tetragonal TlPt5As (P4/mmm, no. 123) (r2SCAN lattice parameters and atomic positions) was studied in r²SCAN + spin-orbit coupling, where its G/A (ballistic) across (001) equals 0.219 ×10¹⁵ S/m², its G/A (ballistic) across (100) equals 0.154 ×10¹⁵ S/m², its G/A (ballistic) across (110) equals 0.163 ×10¹⁵ S/m², its G/A (ballistic) across (101) equals 0.177 ×10¹⁵ S/m² and its G/A (ballistic) across (111) equals 0.172 ×10¹⁵ S/m².
An O atom (bonded to 4 In at 2.07 to 2.27 Å) in In-Ga-O in the amorphous phase (In:Ga at. ratio 2:1) (sample 1, generated by quenching, no defect introduced) was studied in LAK on r²SCAN geometries (remark: such values missed their lab check; a learned potential made the glass), where its ¹⁷O quadrupolar coupling constant C_Q equals -1.16 MHz.